RbMo₃Te₃ in P6₃/m, no. 176
functional: r2SCAN+rVV10
volume: 28 A^3/atom